With HSE06, we obtain for NbMo$_2$ [#63] (at a pressure of 6 GPa) a DOS within ~0.2 eV of E$_F$ of 0.384 states/eV per atom.
Calculations on Ti4SeS [P-6m2] with HSE03 (remark: doubtful: the average over energy may be far from the value at the Fermi level itself, and can even change the other way) yield a DOS within ~0.2 eV of E$_F$ of 0.497 states/eV per atom.
With r²SCAN+SOC, we obtain for AlBNAs [#25] a DOS within ~0.2 eV of E$_F$ of 0.189 states/eV per atom and a mean magnitude of the group velocity on the Fermi surface of 8.442 10⁵ m/s.
With MS-B86bl, we obtain for C15 NbCr$_2$ a DOS within ~0.2 eV of E$_F$ of 1.067 states/eV per atom.
Calculations on Ir$_5$Tl [#65] (cell parameters taken from Pt$_5$Tl) with r2SCAN yield a DOS within ~0.2 eV of E$_F$ of 1.134 states/eV per atom.
With LDA, we obtain for NbMn4Al [F-43m] a DOS within ~0.2 eV of E$_F$ of 1.486 states/eV per atom, a largest single-site spin moment (m$_{max}$) of 0.001 Bohr magnetons and a spin polarization around the Fermi energy of 54.21 %.
With PBEsol, we obtain for BaNiS3 [P63/mmc] a DOS within ~0.2 eV of E$_F$ of 0.335 states/eV per atom, a second-order elastic constant C$_{11}$ of 79.35 GPa, a second-order elastic constant C$_{12}$ of 26.98 GPa, a second-order elastic constant C$_{13}$ of 33.06 GPa, a second-order elastic constant C$_{33}$ of 77.08 GPa and a second-order elastic constant C$_{44}$ of -7.52 GPa.
Calculations on In$_2$Ga$_2$N$_3$Sb [#160] (at a pressure of 4 GPa) with AM05 yield a DOS within ~0.2 eV of E$_F$ of 0.135 states/eV per atom.
With r2SCAN, we obtain for CaNiSn3 [I4mm] a DOS within ~0.2 eV of E$_F$ of 0.303 states/eV per atom, an intraband plasma frequency ω$_p$ (isotropic average) of 4.213 eV, an unscreened plasma energy in the basal plane of 4.384 eV, a ħω_p,c of 3.846 eV, an orientationally averaged ρλ figure of merit of 20.95 10⁻¹⁶ Ω m² and a product of resistivity and electron mean free path in the ab plane of 20.12 10⁻¹⁶ Ω m².
With SCAN, we obtain for tetranickel nitride (Ni$_4$N) [#221] (remark: doubtful: the cells may be in different spin or electronic states, so their differences needn't come from the stated change) a DOS within ~0.2 eV of E$_F$ of 1.386 states/eV per atom, a spin polarization around the Fermi energy of -63.68 % and a largest single-site spin moment (m$_{max}$) of 0.865 Bohr magnetons.
Calculations on MnCuZn6 [P4/mmm] with PBEsol (remark: doubtful: it relaxed to a cell whose proportions differ from the given one's by over 8%) yield a DOS within ~0.2 eV of E$_F$ of 0.412 states/eV per atom, a spin polarization around the Fermi energy of -34.02 % and a largest single-site spin moment (m$_{max}$) of 2.943 Bohr magnetons.
With AM05, we obtain for YZrPd$_2$ [#38] a DOS within ~0.2 eV of E$_F$ of 0.713 states/eV per atom and a mean magnitude of the group velocity on the Fermi surface of 3.456 10⁵ m/s.
With PBEsol, we obtain for Sr2AuSb [R-3m] (on the lattice of Sr2AuAs) a DOS within ~0.2 eV of E$_F$ of 0.270 states/eV per atom and a mean magnitude of the group velocity on the Fermi surface of 2.470 10⁵ m/s.
With HSEsol, we obtain for In$_4$HgSeTe$_2$ [#10] (remark: doubtful: differences from other cells or methods may come from unequal k-meshes, smearings or other settings) a DOS within ~0.2 eV of E$_F$ of 0.328 states/eV per atom.
With SCAN, we obtain for YCuAs [#187] a DOS within ~0.2 eV of E$_F$ of 0.427 states/eV per atom and a mean magnitude of the group velocity on the Fermi surface of 4.942 10⁵ m/s.
With r2SCAN, we obtain for Ti$_3$InC [#65] a DOS within ~0.2 eV of E$_F$ of 0.546 states/eV per atom.
With optPBE-vdW, we obtain for Ti$_3$O [#65] a DOS within ~0.2 eV of E$_F$ of 0.543 states/eV per atom and a mean magnitude of the group velocity on the Fermi surface of 3.079 10⁵ m/s.
Calculations on TiVW [#156] with WC yield a DOS within ~0.2 eV of E$_F$ of 1.259 states/eV per atom and a mean magnitude of the group velocity on the Fermi surface of 2.773 10⁵ m/s.
With r2SCAN, we obtain for WMoPt$_2$ [#47] a DOS within ~0.2 eV of E$_F$ of 0.746 states/eV per atom, a mean magnitude of the group velocity on the Fermi surface of 3.856 10⁵ m/s, an intraband plasma frequency ω$_p$ (isotropic average) of 5.969 eV and an orientationally averaged ρλ figure of merit of 8.209 10⁻¹⁶ Ω m².
Calculations on LaInSi [#47] with HSE06 yield a DOS within ~0.2 eV of E$_F$ of 0.235 states/eV per atom.
With HSE06, we obtain for HfZrNi$_4$B$_4$ [#65] a DOS within ~0.2 eV of E$_F$ of 0.340 states/eV per atom.
With LDA, we obtain for Y$_2$HfTi$_3$Ir$_4$ [#21] (under uniaxial strain of +1.6% in the [100] direction) a DOS within ~0.2 eV of E$_F$ of 0.974 states/eV per atom, a total energy per atom referenced to zero strain of 2.021 meV/atom and a uniaxial stress (tension positive) of 2.116 GPa.
With r2SCAN, we obtain for PtRu [#166] (cell parameters taken from PtCu) a DOS within ~0.2 eV of E$_F$ of 1.151 states/eV per atom, a mean magnitude of the group velocity on the Fermi surface of 5.369 10⁵ m/s, an intraband plasma frequency ω$_p$ (isotropic average) of 8.998 eV, an unscreened plasma energy in the basal plane of 8.829 eV, a ħω_p,c of 9.327 eV and an orientationally averaged ρλ figure of merit of 3.955 10⁻¹⁶ Ω m².
Calculations on Ga2Al3N3P2 [R3m] (at 5 GPa) with HSE06 yield a DOS within ~0.2 eV of E$_F$ of 0.036 states/eV per atom.